Simulation summary

Crystal; Method; h_TS of the easiest hop (zero at the clean surface's outermost atom) [Å]
N/θ-TaN(0001) (single adatom, clean Ta-terminated surface); rev-vdW-DF2; 1.21